Task: estimate the rev-vdW-DF2//r²SCAN+rVV10 result for the reaction H2 → H* + H* (dissociative adsorption) on unpassivated W(110) surface (periodic surface cell, 1.13 nm²) (remark: r2SCAN+rVV10 missed its lab check on barriers).
Answer: activation energy from the adsorbed state 0.06 eV, ETS relative to separated reactants -0.36 eV and Ea,rev 1.08 eV